Computed values

- Ti4GaC3 MAX phase: r2SCAN absorption cross section per unit volume of a small sphere in water from 400 to 700 nm 13 μm²/μm³, absorption cross section per unit volume of a small sphere in water from 700 to 1350 nm 4.3 μm²/μm³